Simulation summary

With HSE06, we obtain for C on O's site next to Mg on Zr's site in monoclinic ZrO2 (P21/c) (charge 0, spin 1, on the O site with 3 Zr at a mean 2.09 Å, about C1 symmetry, nucleus: Zr with 6 O at 2.11 to 2.20 Å and 1 C at 2.36 Å, 2.36 Å from the atom with the most spin) (remark: the isotropic part lacks core polarization) an axial hyperfine parameter b of ⁹¹Zr (defined by A∥ = a + 2b) of -5.40 MHz.
With DD-PBE0 on HSE06 geometries, we obtain for the Y_Zr–N_O pair in ordered Hf0.5Zr0.5O2 (Pc) (polar orthorhombic phase, Hf and Zr in alternate (001) planes, charge +1, spin 1/2, on the O site with 2 Hf and 1 Zr at a mean 2.11 Å, about C1 symmetry, nucleus: Zr with 7 O at 1.99 to 2.26 Å, 2.99 Å from the atom with the most spin) (remark: the isotropic part lacks core polarization) an axial hyperfine parameter b of ⁹¹Zr (defined by A∥ = a + 2b) of -1.39 MHz.